{"formula": "AgScSe2", "sg": "P-3m1", "xc": "r²SCAN", "VB1–VB2 splitting [eV]": 0.00}
{"formula": "CsPPbS4", "sg": "Pnma, no. 62", "xc": "r²SCAN+rVV10", "VB1–VB2 splitting [eV]": 0.00}